compound, space group, functional, computed bandgap energy [eV]
CaMg₂As₂, "P3̄m1, trigonal", r2SCAN, 1.7